Computed values

ωB97X-D3(BJ) gives the transition state of the gas-phase abstraction WCl6 + CH3 → WCl5 + CH3Cl (doublet path) an imaginary frequency ν‡ (absolute value) of 287 cm-1, a W···C separation in the additional bonding contact between the reactants of 4.04 angstrom, a MBO of the extra W–C bond between the two reactants of 0.12, a sum of Hirshfeld atomic charges Σq over the fragment from reactant 1 of -0.06 e and a fragment spin population of reactant 1 of 0.20. ωB97X-D3(BJ) predicts that the transition state of the gas-phase abstraction Ir(acac)(CO)2 + NH2 → Ir(CH3C(O)CHC(CH2)O)(CO)2 + NH3 (doublet path; acac: acetylacetonate) has an imaginary frequency ν‡ (absolute value) of 1776 cm-1, a C···N separation in the additional bonding contact between the reactants of 2.58 angstrom, a MBO of the extra C–N bond between the two reactants of 0.12, a sum of Hirshfeld atomic charges Σq over the fragment from reactant 1 of 0.02 e and a fragment spin population of reactant 1 of 0.43. ωB97X-D3(BJ) predicts that the Ta(CH3)3Cl2 + Si2H6 → Ta(SiH3)(CH3)3Cl + SiH3Cl silylation transition state in the gas phase (singlet-state reaction) has an imaginary frequency ν‡ (absolute value) of 361 cm-1, a Ta···Si separation in the additional bonding contact between the reactants of 2.75 angstrom, a MBO of the extra Ta–Si bond between the two reactants of 0.40, a Ta···H separation in the additional bonding contact between the reactants of 2.13 angstrom, a MBO of the extra Ta–H bond between the two reactants of 0.22 and a sum of Hirshfeld atomic charges Σq over the fragment from reactant 1 of -0.08 e. ωB97X-D3(BJ) gives the transition state of the gas-phase reaction RuO4 + SiH(OSiH3)3 → RuH(O)3(OSi(OSiH3)3) (singlet path; second reactant: a molecular model of a hydride; surface modeled: silica) an imaginary frequency ν‡ (absolute value) of 214 cm-1, a Ru···Si separation in the additional bonding contact between the reactants of 2.82 angstrom, a MBO of the extra Ru–Si bond between the two reactants of 0.21 and a sum of Hirshfeld atomic charges Σq over the fragment from reactant 1 of 0.10 e. ωB97X-D3(BJ) predicts that the transition state of the gas-phase reaction HfCpCl3 + Si(NH2)4 → Hf(NHSi(NH2)3)Cl3 + CpH (singlet path; second reactant: a molecular model of an amino group; surface modeled: silicon nitride) (remark: another of the model's groups binds in the highest saddle, which may lie too low) has an imaginary frequency ν‡ (absolute value) of 1198 cm-1, a Hf···N separation in the additional bonding contact between the reactants of 2.38 angstrom, a MBO of the extra Hf–N bond between the two reactants of 0.46 and a sum of Hirshfeld atomic charges Σq over the fragment from reactant 1 of -0.19 e. ωB97X-D3(BJ) gives the transition state of the gas-phase reaction CoCp(CO) + cyclo[NHSiH2NHSiH2] → CoH(cyclo[NSiH2NHSiH2])Cp(CO) (triplet path; second reactant: a molecular model of a silazane ring of two Si; surface modeled: silicon nitride) an imaginary frequency ν‡ (absolute value) of 751 cm-1, a sum of Hirshfeld atomic charges Σq over the fragment from reactant 1 of 0.19 e and a fragment spin population of reactant 1 of 2.00. ωB97X-D3(BJ) predicts that the transition state of the gas-phase ligand exchange MoH2Cp2 + AlCl3 → MoH2CpCl + AlCpCl2 (singlet pathway, elementary step 2 of 2) has an imaginary frequency ν‡ (absolute value) of 44 cm-1, a Mo···Cl separation in the additional bonding contact between the reactants of 2.53 angstrom, a MBO of the extra Mo–Cl bond between the two reactants of 0.50 and a sum of Hirshfeld atomic charges Σq over the fragment from reactant 1 of 0.06 e. ωB97X-D3(BJ) predicts that the transition state of the gas-phase protolysis SiH3N(CH3)2 + N2H4 → SiH3NHNH2 + HN(CH3)2 (singlet path) has an imaginary frequency ν‡ (absolute value) of 1359 cm-1 and a sum of Hirshfeld atomic charges Σq over the fragment from reactant 1 of -0.01 e. ωB97X-D3(BJ) predicts that the transition state of the gas-phase reaction MoO2Br2 + Si(OOH)(OSiH3)3 → MoO2(OOSi(OSiH3)3)Br + HBr (singlet path; second reactant: a molecular model of a hydroperoxide; surface modeled: silica) (remark: another of the model's groups binds in the highest saddle, which may lie too low) has an imaginary frequency ν‡ (absolute value) of 734 cm-1, a Mo···O separation in the additional bonding contact between the reactants of 2.26 angstrom, a MBO of the extra Mo–O bond between the two reactants of 0.20 and a sum of Hirshfeld atomic charges Σq over the fragment from reactant 1 of -0.04 e. ωB97X-D3(BJ) gives the transition state of the gas-phase ligand exchange MoH2Cp2 + AlH3 → MoH3Cp + AlH2Cp (singlet pathway, elementary step 2 of 2) an imaginary frequency ν‡ (absolute value) of 127 cm-1, a Mo···Al separation in the additional bonding contact between the reactants of 2.94 angstrom, a MBO of the extra Mo–Al bond between the two reactants of 0.29, a H···Al separation in the additional bonding contact between the reactants of 2.16 angstrom, a MBO of the extra H–Al bond between the two reactants of 0.16 and a sum of Hirshfeld atomic charges Σq over the fragment from reactant 1 of 0.16 e. ωB97X-D3(BJ) predicts that the transition state of the gas-phase ligand metathesis of In(CH3)3 with SiH(CH3)3 yielding InH(CH3)2 and Si(CH3)4 (singlet-state reaction) has an imaginary frequency ν‡ (absolute value) of 283 cm-1, an In···Si separation in the additional bonding contact between the reactants of 2.81 angstrom, a MBO of the extra In–Si bond between the two reactants of 0.23 and a sum of Hirshfeld atomic charges Σq over the fragment from reactant 1 of 0.02 e. ωB97X-D3(BJ) predicts that the transition state of the gas-phase reaction WF6 + cyclo[NHSiH2NHSiH2] → W(cyclo[NSiH2NHSiH2])F5 + HF (singlet path; second reactant: a molecular model of a silazane ring of two Si; surface modeled: silicon nitride) has an imaginary frequency ν‡ (absolute value) of 225 cm-1 and a sum of Hirshfeld atomic charges Σq over the fragment from reactant 1 of -0.09 e.